First-principles data

1. monoclinic La4CoSn in C2/m: DFT-r2SCAN modulus of rigidity 16 GPa, modulus of elasticity in tension 41 GPa
2. cubic TiV2O4 in Fd-3m: r2SCAN+U (remark: without scattering by spins) lattice thermal conductivity along the a axis at room temperature from the Boltzmann transport equation with r2SCAN+U 29.85 W/mK, lattice thermal conductivity along the b axis at room temperature (BTE, r2SCAN+U) 29.85 W/mK, κL along c at room temperature (r2SCAN+U, phonon BTE) 29.85 W/mK, lattice thermal conductivity along the most conductive direction at room temperature (BTE, r2SCAN+U) 29.85 W/mK, r2SCAN+U BTE mean phonon thermal conductivity at room temperature neglecting phonon-isotope scattering 30.00 W/mK
3. orthorhombic In3PTe3 in Pmn21, start: HSE06, carriers: holes: G0W0 from HSE06 minimum directional hole effective mass (G₀W₀) 0.20 m_0, hole mass mh at the G_0W_0 level (max. over directions) 16.1 m_0, assured DOS mass md* for holes from G₀W₀ 0.67 m_0, p-type Fermi surface complexity factor Nv*K* from G0W0 1.8, assured hole complexity factor (G0W0) 1.8
4. tetragonal CaSnO3 in I4/mcm: DFT-r2SCAN calculated density 5.48 g/cc, formation energy with respect to competing phases 66 meV/atom, cohesive energy 5.21 eV per atom; vs measured: CaSnO3 (perovskite type, Pnma): density = 5.572 g/cm³ (X-ray cell volume)